[WC] Na₂AgSn (P6₃/mmc), (101̄0) surface plane, 8.4 Å film (remark: doubtful: it includes the strain energy of another functional's geometry): γ_surf = 0.69 J m⁻²
[DFT (PBE)] CuPt-ordered In₀.₅Ga₀.₅Sb, (112̄0) surface plane, 9.1 Å film: γ_surf = 0.36 J m⁻²
[MACE-MPA-0 (machine-learned potential)] ordered Hf₀.₅Ti₀.₅O₂ (P2₁/m), (010) surface plane, 7.3 Å film: γ_surf = 0.51 J m⁻²
[DFT-LDA] fluorite-type Al₂Cu, (110) surface plane, 10.1 Å film (remark: doubtful: it includes the strain energy of another functional's geometry): γ_surf = 1.50 J m⁻²
[PBEsol+D3] ordered Mg₀.₅Zn₀.₅O (R3m), (112̄0) surface plane, 4.9 Å film (remark: doubtful: it includes the strain energy of another functional's geometry): γ_surf = 1.61 J m⁻²
[rigid-ion Morse (force field)] wurtzite ZnO (P63mc), (10-10) surface, 11.2 Å film: γ_surf = 1.22 J m⁻²
[MACE-MPA-0 (machine-learned potential)] CuAlH₄ (Cmmm), (100) surface plane, 5.9 Å film: γ_surf = 0.67 J m⁻²
[DFT (PBE)] NiAu (P4/mmm), (110) surface, 4.2 Å film: γ_surf = 1.27 J m⁻²
[DFT (PBE)] AgCoGaO₃ (Pmn2₁), (100) surface plane, 8.0 Å film: γ_surf = 0.28 J m⁻²
[DFT-LDA] TiAlO₃ (R3c), (112̄0) surface plane, 9.8 Å film: γ_surf = 1.80 J m⁻²
[EAM (force field)] L10 NiFe (P4/mmm), (110) surface plane, 3.5 Å film: γ_surf = 1.91 J m⁻²
[DFT (PBE)] HfWN₂ (P6̄m2), (112̄0) surface plane, 7.4 Å film: γ_surf = 2.34 J m⁻²
[DFT (PBE)] TaNb₂CN₂ (Immm), (001) surface plane, 9.5 Å film: γ_surf = 1.65 J m⁻²
[PET-OMat-S (machine-learned potential)] Rh₂CdSn (Fm3̄m), (110) surface plane, 9.0 Å film: γ_surf = 0.93 J m⁻²
[DFT (PBE)] W₂MoSi₆ (C222), (001) surface plane, 13.1 Å film (remark: doubtful: it includes the strain energy of another functional's geometry): γ_surf = 2.04 J m⁻²
[DFT (PBEsol)] HfZrMo2C4 (C2/m), (010) surface, 4.7 Å film: γ_surf = 3.13 J m⁻²